Computed values

PET-OMat-S (machine-learned potential) run on HgCu2GeS2Te2 (Fmm2, #42) finished: E_f = -0.17 eV atom⁻¹
optB86b-vdW run on In2Al2AsSb3 (R3m) (remark: doubtful: it includes the strain energy of another functional's geometry) finished: E_f = -0.12 eV atom⁻¹
r²SCAN+rVV10 run on CaMgLaAg (F-43m) finished: E_f = -0.15 eV atom⁻¹
r2SCAN run on MgCdCa2O4 (R3m) finished: E_f = -2.43 eV atom⁻¹